{"formula": "GaMe3 adsorbed on bare amorphous HfO2", "case": "coverage 0.84 per nm², intact", "xc": "r²SCAN+rVV10", "remark": "one small patch, and a learned potential made the glass", "deformation energy of the surface [eV]": 0.40, "distortion energy of the adsorbate, E_dist,ads [eV]": 0.52, "interaction energy between the distorted adsorbate and distorted surface [eV]": -2.74, "nonlocal correlation contribution to the adsorption energy (dispersion) [eV]": -0.40}
{"formula": "AuNi2Sn4", "sg": "R-3m", "case": "(0001) top surface, current along [11-20], single crystal with fully diffuse surfaces", "xc": "r²SCAN + a Boltzmann size-effect model", "remark": "not checked against measurements; its bulk resistivity comes from a calculation that missed its lab check", "ρ_film (5 nm, 295 K) [μΩ cm]": 17.3, "ρ_film (10 nm, 295 K) [μΩ cm]": 12.8, "ρ_film (20 nm, 295 K) [μΩ cm]": 10.3}